Simulation summary

We ran DD-PBE0 on the F_O defect in a-In-Zn-O (In/Zn = 1/3) (remark: a learned potential made the glass; not checked against measurements; the sites that gave a value needn't be typical; some of the neutral vacancies are shallow in r2SCAN, and may ionise in a larger cell) and found that its standard deviation over sites of the Fermi level, counted upwards from the conduction band minimum, at which the ion takes two electrons and parts into a neutral O vacancy and a distant ion (charge +1) is 0.17 eV.